## orthorhombic AcBr₂I (Cmcm, No. 63), uniaxial [010] strain of +1%
DFT (r2SCAN) results
energy relative to the unstrained cell: 0.187 meV/atom
uniaxial stress, positive in tension: 0.155 GPa